First-principles data

KGaTe2 (I-42d), (110) surface | r2SCAN+rVV10 | IP 4.9 eV
KAsO$_2$ (potassium arsenite) (Cc, #9), (010) slab | r2SCAN | IP 4.7 eV
Na2Mg(SO4)2 (P-3), (0001) surface | r2SCAN | IP 6.7 eV
In2BiSe (P-3m1), (11-20) surface | r2SCAN+rVV10 | IP 4.7 eV
cubic TiS2 (Fd-3m), (100) surface | r2SCAN | IP 6.0 eV
BaMgH4 (Cmcm), (010) surface | r2SCAN | IP 5.2 eV
KBePO$_4$ (potassium beryllium phosphate) (Pna2$_1$, #33), (100) slab | r2SCAN | IP 6.0 eV
CaV$_2$O$_6$ (calcium metavanadate) (C2/m, #12), (20$\bar{1}$) slab | r2SCAN | IP 8.5 eV
NdTa$_2$O$_6$F (Imma, #74), (110) slab | r2SCAN (remark: 4f levels left out) | IP 7.7 eV
ZnBe$_3$Te$_4$ (I$\bar{4}$2m, #121), (102) slab | r2SCAN | IP 5.5 eV
Li$_6$Sn$_2$O$_7$ (P$\bar{1}$, #2), (001) slab | r2SCAN | IP 5.3 eV
(111) Rb2LiSbCl6 surface (#225) | r2SCAN | IP 5.6 eV
Sr$_2$Sn (Pnma, #62), (001) slab | r2SCAN | IP 2.6 eV
ZrNF (zirconium nitride fluoride) (R$\bar{3}$m, #166), (0001) slab | r2SCAN | IP 6.2 eV
alpha-tellurium dioxide, (101) slab | r2SCAN | IP 6.3 eV
GaSe$_2$ (P2$_1$/c, #14), (001) slab | r2SCAN+rVV10 | IP 5.8 eV
ordered BeSe$_{0.5}$S$_{0.5}$ (P$\bar{4}$m2, #115), (112) slab | r2SCAN | IP 6.4 eV
Ba3FeSbO7 (Cmcm), (010) surface | r2SCAN+U | IP 3.3 eV
calcite-type gallium borate (R$\bar{3}$c, #167), (10$\bar{1}$4) slab | r2SCAN | IP 7.8 eV
CaO$_3$ (Aea2, #41), (100) slab | r2SCAN | IP 4.9 eV
ZnCrF5 (C2/c), (110) surface | r2SCAN+U | IP 8.0 eV
TlGaTe$_2$ (thallium gallium telluride) (I4/mcm, #140), (110) slab | r2SCAN+rVV10 | IP 4.5 eV
Ti$_3$SnO$_8$ (Cmmm, #65), (100) slab | r2SCAN | IP 7.7 eV
ZnBe2Te3 (Imm2), (010) surface | r2SCAN+rVV10 | IP 5.5 eV
3C-silicon carbide (F$\bar{4}$3m, #216), (110) slab | r2SCAN | IP 5.7 eV; vs lab value: SiC (cubic, F-43m): ionisation energy 7 eV (photoemission threshold)
Pb$_2$TeO$_5$ (C2/c, #15), (100) slab | r2SCAN+rVV10 | IP 6.0 eV
NdMgAsO (P4/nmm, #129), (102) slab | r2SCAN+rVV10 (remark: 4f levels left out) | IP 3.9 eV
InGeTe$_3$ (R$\bar{3}$, #148), (0001) slab | r2SCAN+rVV10 | IP 5.5 eV
AuInI$_4$ (P2$_1$/m, #11), (001) slab | r2SCAN+rVV10 | IP 6.0 eV
Sr$_2$Mg$_3$H$_{10}$ (C2/m, #12), (10$\bar{1}$) slab | r2SCAN | IP 5.4 eV